At the r2SCAN level, an O atom (bonded to 2 Ga and 1 Zn; 3.09 Å from the defect) at interstitial H (charge -1; as H on metal; nearest metals Ga at 1.6 Å, Ga at 2.7 Å, Ga at 3.2 Å, Ga at 3.2 Å and Zn at 3.4 Å) in amorphous gallium zinc oxide with an atomic Ga:Zn ratio of 5:1 (remark: such values missed their lab check; a learned potential made the glass; usually not the lowest form at this charge; includes a lasting rearrangement of the glass) shows an oxygen-17 quadrupolar coupling C_Q of 6.13 MHz and a η (EFG) of 0.62.
At the optB88-vdW//rev-vdW-DF2 level, dissociation of Al(Me-amd)(CH$_{3}$)$_{2}$* into Al(CH$_{3}$)$_{2}$* and Me-amd* on NiAl(100) with Al termination (Me-amd: N,N'-dimethylacetamidinate) (remark: this method puts whole depositions too far uphill) shows a reaction energy for separately adsorbed reactants and products of 0.10 eV.
According to r²SCAN with a full core hole, an O atom (neighbours Zn at 1.98 Å (which has 4 O), In at 2.15 Å (6 O), In at 2.40 Å (6 O), In at 2.40 Å (5 O)) in a-InGaZnO$_{4}$ at a low density of 5.53 g/cm³ (non-defective cell, melt-quench realization 6, spectrum broadened by 1 eV, photon energies calibrated using the experimental ZnO peak) (remark: such values missed their lab check; a learned potential made the glass) has a leading-edge position of the O K-edge XAS at σ$_{abs}$ = 0.25 Mb of 531.15 eV, an absorption-weighted mean photon energy ⟨E⟩ at the O K edge from 528 to 548 eV of 538.16 eV, a photon energy of the 1st of 2 absorption maxima at the oxygen K edge of 532.6 eV and a photon energy of O K-edge absorption peak 2 of 2 of 538.5 eV.
According to LDA on PBEsol geometries, a random distribution of zirconium vacancies in Zr$_{3}$Al (Pm$\bar{3}$m) (5.8 defects per 100 lattice sites, i.e. 8% of the Zr sublattice) has a N(E$_{F}$) of 0.81 states/(eV atom).
At the HSE06 ΔSCF on r²SCAN geometries level, N on O's site next to Sr on Hf's site in monoclinic HfO2 (P21/c) (charge +3, on the O site with 3 Hf at 2.04 to 2.14 Å, atom: Sr with 8 O at 2.18 to 3.05 Å and 1 N at 2.71 Å, part of the defect) (remark: such values missed their lab check, which had only other elements) shows a Sr 3d BE shift referenced to the strontium-on-hafnium defect with charge -2 of 3.28 eV.
According to r²SCAN+rVV10, MeSH adsorbed on bare monoclinic ZrO2(-111) (coverage 0.75 per nm², intact) (remark: at best metastable, as a reacted form is lower in r2SCAN+rVV10) has a shortest bond from adsorbate S to surface Zr of 2.81 Å, a length of the shortest S-H···O H-bond, measured from the adsorbate H atom to the acceptor of 1.90 Å, a largest-magnitude change in S-H bond length on adsorption (signed) of 0.030 Å, a largest-magnitude change in C-H bond length on adsorption (signed) of 0.005 Å and a largest-magnitude change in S-C bond length on adsorption (signed) of 0.001 Å.
According to LDA, perovskite SrZrO3 with 1 Bi for Sr and 1 Li for Sr in 8 formula units (lowest arrangement found, stress-free, space group Pm, pseudocubic axes a ≤ b ≤ c) (remark: not checked against measurements; includes local shifts around the defects) has an average polar shift of Zr in the a direction of 0.000 Å, an average Zr polar off-centering along b of 0.032 Å and a mean polar displacement Δ_Zr along c of 0.039 Å.
According to harmonic transition-state theory on r²SCAN+rVV10//rev-vdW-DF2, surface SiH$_{3}$N(CH$_{3}$)$_{2}$ splitting into N(CH$_{3}$)$_{2}$ and SiH$_{3}$, all adsorbed, on Co/Si-terminated CoSi(100) precovered with 1.3 iPr-amd per nm² (1.56 nm² cell, iPr-amd: N,N'-diisopropylacetamidinate) (remark: the same calculation in rev-vdW-DF2 missed its lab check on clean surfaces' barriers; the program warned about an electronic state; only an estimate, as no saddle converged; the slab's lower magnetic state isn't used; may be too fast, as any rise to the separated fragments isn't counted) has a log10 of the reactive sticking coefficient at 300 °C, neglecting site blocking by the layer of -3.3.
At the PBEsol ΔSCF on r²SCAN+rVV10 geometries level, a C atom (in C2H5; bonded to 3 H and C) of reacted AlEt3 (split into C4H10AlF (with F from the slab, on F) and C2H5 (on Si)) on Si(100)-(2×1) with the dangling bond of every dimer atom saturated by one F (coverage 0.85 × 10¹⁴ cm⁻²) (remark: its lab check passed, but had no case like this; other products may be lower) shows a binding energy E$_{b}$ of the carbon 1s level with respect to the vacuum level of the surface without adsorbates (calibrated to one measured line) of 290.31 eV.
At the ωB97M-V/SMD//B3LYP-D4 with no outer waters level, the aqueous conversion of [Sn(HPO4)(OH)(H2O)]⁻ (distorted trigonal pyramidal, singlet, ligand bound by 1 phosphoryl O, protonated at phosphoryl O) to [Sn(H2PO4)(OH)2]⁻ (trigonal pyramidal, singlet, ligand bound by 1 phosphoryl O, protonated at phosphoryl O ×2) (balanced by liquid water; ligand, in any protonation state: phosphate) (remark: not checked against measurements) shows a standard-state Gibbs free energy change (25 °C) of -4.3 kJ/mol.
According to r2SCAN, yttrium diffusion by exchange with a vacancy in zirconium monocarbide (Fm$\bar{3}$m) (substitutional on the Zr site, paired with V_Zr) has a Bader charge on Y at the saddle point of 1.67 e, a magnetic moment of Y at the transition state of 0.08 μ_B, a relaxation volume at the saddle point of 11.3 Å³ and a closest Y-C contact in the saddle-point configuration of 2.34 Å.
According to r2SCAN, Si3Ge (P-4m2) with N on 1.56% of the Ge sites (1.9×10²⁰ cm⁻³) (ordered alloy, periodic array of neutral dopants, at the undoped r2SCAN lattice, site symmetry m, no spin-orbit coupling) (remark: not checked against measurements; another form is close in energy, and other methods may prefer it) has a change in VBM energy due to doping, with the host atom cores as reference of -0.008 eV, an unfolded spectral weight of the valence band maximum of 94 %, a VBM weight on N of 0.5 %, a VBM exchange splitting ΔE$_{ex}$ (minority − majority) of -0.010 eV, a ΔE$_{CBM}$ (doped minus undoped, host cores aligned) of -0.011 eV and an unfolded spectral weight of the conduction band minimum of 77 %.